DFT-r2SCAN gives Ag3Sn6As [R3m] a V/N of 28.3 Å^3/atom. DFT-r2SCAN predicts that CsNa2YBi2 [P-3m1] has a formation energy of -0.63 eV/atom. DFT-r2SCAN predicts that TlCa3N3 [P4/mmm] has a total magnetic moment per atom of 0.00 μB per atom. DFT-HSE06 gives RbLi(NO3)2 [P21] a theoretical minimum direct band gap of 5.36 eV. the RPA on two polymorphs gives Ga2O3 [Pbcn] a RPA correction to ΔE relative to the starting polymorph of 0.0 meV atom⁻¹ and a RPA energy relative to the starting structure of 0.0 meV atom⁻¹. r²SCAN+DMFT at 600 K with a fixed double counting, paramagnetic gives TiTaFe6 [R-3m] (double counting: fixed, bands: r2scan, kelvin: 600) a paramagnetic DMFT band gap of 0.0 eV, a largest screened local moment along one axis from paramagnetic DMFT of 1.10 Bohr magnetons and a largest single-axis instantaneous local moment from dynamical mean-field theory of 2.07 Bohr magnetons. SCAN predicts that Cs4BaI6 [R-3c] has a density ρ of 3.96 g/cm^3. r²SCAN+rVV10 predicts that Pr2PtGeRu2O12 [P312] has a V/N of 13.0 Å^3/atom.